Compound & Symmetry & Theory & Result \\
\hline
Sr₂Zn₂As₃ & C2/m, No. 12 & DFT (r2SCAN) & one-dimensional rms displacement of Sr atoms at 0 K 0.043 angstrom; one-dimensional rms displacement of Zn atoms at 0 K 0.049 angstrom; one-dimensional rms displacement of As atoms at 0 K 0.042 angstrom \\
SnB₄S₇ & Pmn2₁, No. 31 & DFT (r2SCAN) & one-dimensional rms displacement of Sn atoms at 0 K 0.043 angstrom; one-dimensional rms displacement of B atoms at 0 K 0.057 angstrom; one-dimensional rms displacement of S atoms at 0 K 0.046 angstrom \\
B1 yttrium monoantimonide & - & r2SCAN+rVV10 & one-dimensional rms displacement of Y atoms at 0 K 0.040 angstrom; one-dimensional rms displacement of Sb atoms at 0 K 0.036 angstrom \\
BaYAgS3 & Cmcm & DFT (r2SCAN) & one-dimensional rms displacement of Ag atoms at 0 K 0.045 angstrom; one-dimensional rms displacement of Ba atoms at 0 K 0.043 angstrom; one-dimensional rms displacement of Y atoms at 0 K 0.040 angstrom; one-dimensional rms displacement of S atoms at 0 K 0.053 angstrom \\
HfGeSe & P4/nmm, No. 129 & DFT (r2SCAN) & one-dimensional rms displacement of Hf atoms at 0 K 0.029 angstrom; one-dimensional rms displacement of Ge atoms at 0 K 0.037 angstrom; one-dimensional rms displacement of Se atoms at 0 K 0.037 angstrom \\
orthorhombic Fe3B & Pnma & DFT (r2SCAN) & one-dimensional rms displacement of Fe atoms at 0 K 0.039 angstrom; one-dimensional rms displacement of B atoms at 0 K 0.058 angstrom \\
orthorhombic magnesium metasilicate perovskite & - & DFT (r2SCAN) & one-dimensional rms displacement of Mg atoms at 0 K 0.050 angstrom; one-dimensional rms displacement of Si atoms at 0 K 0.038 angstrom; one-dimensional rms displacement of O atoms at 0 K 0.048 angstrom \\
MgNi₂AsO₆ & P1, No. 1 & r2SCAN+U & one-dimensional rms displacement of Mg atoms at 0 K 0.049 angstrom; one-dimensional rms displacement of Ni atoms at 0 K 0.036 angstrom; one-dimensional rms displacement of As atoms at 0 K 0.031 angstrom; one-dimensional rms displacement of O atoms at 0 K 0.050 angstrom \\
NiTi₃S₆ & R3̄, No. 148 & DFT (r2SCAN) & one-dimensional rms displacement of Ni atoms at 0 K 0.048 angstrom; one-dimensional rms displacement of Ti atoms at 0 K 0.046 angstrom; one-dimensional rms displacement of S atoms at 0 K 0.047 angstrom \\
Al4TiO8 & C2/m & DFT (r2SCAN) & one-dimensional rms displacement of Al atoms at 0 K 0.042 angstrom; one-dimensional rms displacement of Ti atoms at 0 K 0.040 angstrom; one-dimensional rms displacement of O atoms at 0 K 0.051 angstrom \\
potassium trichlorocuprate(I) & Pnma, No. 62 & r2SCAN+rVV10 & one-dimensional rms displacement of K atoms at 0 K 0.064 angstrom; one-dimensional rms displacement of Cu atoms at 0 K 0.060 angstrom; one-dimensional rms displacement of Cl atoms at 0 K 0.062 angstrom \\
MgIn₂SnO₆ & R3, No. 146 & DFT (r2SCAN) & one-dimensional rms displacement of Mg atoms at 0 K 0.050 angstrom; one-dimensional rms displacement of In atoms at 0 K 0.032 angstrom; one-dimensional rms displacement of Sn atoms at 0 K 0.030 angstrom; one-dimensional rms displacement of O atoms at 0 K 0.053 angstrom \\
NaBC4O8 & Cmcm & DFT (r2SCAN) & one-dimensional rms displacement of Na atoms at 0 K 0.079 angstrom; one-dimensional rms displacement of B atoms at 0 K 0.059 angstrom; one-dimensional rms displacement of C atoms at 0 K 0.058 angstrom; one-dimensional rms displacement of O atoms at 0 K 0.067 angstrom \\
Sc6SeO12 & R-3 & DFT (r2SCAN) & one-dimensional rms displacement of Sc atoms at 0 K 0.041 angstrom; one-dimensional rms displacement of Se atoms at 0 K 0.030 angstrom; one-dimensional rms displacement of O atoms at 0 K 0.053 angstrom \\
ordered Hf₀.₅Ti₀.₅N & I4₁/amd, No. 141 & DFT (r2SCAN) & one-dimensional rms displacement of Hf atoms at 0 K 0.026 angstrom; one-dimensional rms displacement of Ti atoms at 0 K 0.042 angstrom; one-dimensional rms displacement of N atoms at 0 K 0.050 angstrom \\
ScHf₄N₅ & I4/m, No. 87 & DFT (r2SCAN) & one-dimensional rms displacement of Sc atoms at 0 K 0.038 angstrom; one-dimensional rms displacement of Hf atoms at 0 K 0.027 angstrom; one-dimensional rms displacement of N atoms at 0 K 0.050 angstrom \\
Pr₃Au₃Sb₄ & I4̄3d, No. 220 & r2SCAN+rVV10 & one-dimensional rms displacement of Pr atoms at 0 K 0.036 angstrom; one-dimensional rms displacement of Au atoms at 0 K 0.035 angstrom; one-dimensional rms displacement of Sb atoms at 0 K 0.036 angstrom \\
Sr₂Ni₂ZrS₅ & C2/m, No. 12 & DFT (r2SCAN) & one-dimensional rms displacement of Sr atoms at 0 K 0.046 angstrom; one-dimensional rms displacement of Ni atoms at 0 K 0.048 angstrom; one-dimensional rms displacement of Zr atoms at 0 K 0.041 angstrom; one-dimensional rms displacement of S atoms at 0 K 0.051 angstrom \\
TlNdTe2 & R-3m & r2SCAN+rVV10 & one-dimensional rms displacement of Tl atoms at 0 K 0.045 angstrom; one-dimensional rms displacement of Nd atoms at 0 K 0.038 angstrom; one-dimensional rms displacement of Te atoms at 0 K 0.040 angstrom \\
ordered SrCd₀.₅Zn₀.₅OS & P3m1, No. 156 & DFT (r2SCAN) & one-dimensional rms displacement of Sr atoms at 0 K 0.042 angstrom; one-dimensional rms displacement of Cd atoms at 0 K 0.043 angstrom; one-dimensional rms displacement of Zn atoms at 0 K 0.048 angstrom; one-dimensional rms displacement of O atoms at 0 K 0.059 angstrom; one-dimensional rms displacement of S atoms at 0 K 0.053 angstrom \\
PdP3 & Im-3 & DFT (r2SCAN) & one-dimensional rms displacement of Pd atoms at 0 K 0.034 angstrom; one-dimensional rms displacement of P atoms at 0 K 0.047 angstrom \\
Ho₃Mn₃Ga₂Si & P6̄2m, No. 189 & DFT (r2SCAN) & one-dimensional rms displacement of Ho atoms at 0 K 0.034 angstrom; one-dimensional rms displacement of Mn atoms at 0 K 0.046 angstrom; one-dimensional rms displacement of Ga atoms at 0 K 0.042 angstrom; one-dimensional rms displacement of Si atoms at 0 K 0.053 angstrom \\
gadolinium molybdate & Pba2, No. 32 & DFT (r2SCAN) & one-dimensional rms displacement of Gd atoms at 0 K 0.033 angstrom; one-dimensional rms displacement of Mo atoms at 0 K 0.036 angstrom; one-dimensional rms displacement of O atoms at 0 K 0.068 angstrom \\
PdP₂O₇ & P2₁/c, No. 14 & DFT (r2SCAN) & one-dimensional rms displacement of Pd atoms at 0 K 0.030 angstrom; one-dimensional rms displacement of P atoms at 0 K 0.039 angstrom; one-dimensional rms displacement of O atoms at 0 K 0.057 angstrom \\